## surface Si vacancy on Si-terminated LaSi2(101) (ThSi2 structure), ideal bulk termination
GGA-PBEsol results
remark: not checked against measurements; its lowest form is 2 × Si vacancy plus Si adatom; a lower form of the defect may exist; may not be converged with the cell's size; another, rearranged cut of this plane is lower; this ideal face wouldn't be stable in equilibrium
effective formation energy for the stoichiometric composition of the bulk at 300 °C, relative to that bulk: -0.40 eV